DFT results

| crystal | symmetry | method | result | experiment |
|---|---|---|---|---|
| BaSrTc2O6 | P63/mmc | HSE | atomic volume 13 Å³/atom | - |
| tetragonal Br3I2Re3S2 | I4, tetragonal | GGA-PBE | net magnetization 0.0 μB per atom | - |
| Fe7As | C2/m | r²SCAN | atomic volume 12 Å³/atom | - |
| orthorhombic B2SiV2 | Cmmm, orthorhombic | r²SCAN | formation energy per atom -0.6 eV/atom | - |
| tetragonal ZrCdAs2 (zirconium cadmium arsenide) | P-4m2, tetragonal | r²SCAN | formation energy per atom -0.5 eV/atom | - |
| Li4IrGa2 | R-3m | r²SCAN | formation energy per atom -0.4 eV/atom | - |
| PbF2 | Fm-3m | r2SCAN+rVV10 | formation energy per atom -2.6 eV/atom | formation enthalpy -675.99 kJ/mol (beta, 298.15 K) |
| Cu3Fe5O9 | P31m | r²SCAN | formation energy per atom -1.3 eV/atom | - |
| orthorhombic Al2BaS2Se2 | Fddd, orthorhombic | HSE | atomic volume 28 Å³/atom | - |
| double perovskite CoIrO6Sr2 | I4/m, tetragonal | r²SCAN | ρ 7.21 g/cm³; formation energy with respect to competing phases 7 meV per atom; crystal binding energy relative to isolated atoms 5.21 eV/atom; total density of states (TDOS) at EF 0.31 per eV per atom | - |
| Li5ReO6 | C2/m | GGA-PBE | formation energy per atom -2.0 eV/atom | - |
| monoclinic Mn2Cr5O12 (manganese chromium oxide) | Cc, monoclinic | r2SCAN+U | atomic volume 10 Å³/atom | - |
| Ti4NiAg | P4/mmm | r²SCAN | formation energy per atom -0.2 eV/atom | - |
| cubic O3SbTl | I213, cubic | G0W0 with spin-orbit coupling | calculated band gap 4.0 eV | - |
| monoclinic As2BK3 | C2/c, monoclinic | GGA-PBE | ρ 2.41 g/cm³; formation energy with respect to competing phases 8 meV per atom; crystal binding energy relative to isolated atoms 2.82 eV/atom | density 2.468 g/cm³ (monoclinic, calculated from X-ray cell) |
| hexagonal MoCrC2 (molybdenum chromium carbide) | P-6m2, hexagonal | GGA-PBE | G 235 GPa; elastic modulus (E) 573 GPa | - |
| tetragonal CaPt2Ge2 (calcium platinum germanide) | I4/mmm, tetragonal | r²SCAN | ρ 10.08 g/cm³; crystal binding energy relative to isolated atoms 5.02 eV/atom; total density of states (TDOS) at EF 0.47 per eV per atom | - |
| hexagonal Zr-Ni-Al compound ZrNi2Al3 | P6/mmm, hexagonal | r²SCAN | formation energy per atom -0.6 eV/atom | - |
| orthorhombic Mo-Pt compound MoPt3 | Pmmm, orthorhombic | r²SCAN | net magnetization 0.0 μB per atom | - |
| monoclinic CoVF8 (cobalt vanadium fluoride) | P21, monoclinic | r2SCAN+rVV10 | formation energy per atom -2.6 eV/atom | - |
| half-Heusler TiCoAs | F-43m | r²SCAN | ρ 7.00 g/cm³; formation energy with respect to competing phases -153 meV per atom; crystal binding energy relative to isolated atoms 4.95 eV/atom | - |
| CsTaB2O6 | P-1 | r²SCAN | G 23 GPa; elastic modulus (E) 56 GPa | - |
| trigonal Ag2PdF6 (silver palladium fluoride) | P-31m, trigonal | r2SCAN+rVV10 | formation energy per atom -1.4 eV/atom | - |
| orthorhombic NaLiEu2As2 (sodium lithium europium arsenide) | Ibam, orthorhombic | r²SCAN | ρ 5.51 g/cm³; formation energy with respect to competing phases 42 meV per atom; crystal binding energy relative to isolated atoms 3.21 eV/atom; total density of states (TDOS) at EF 0.16 per eV per atom | - |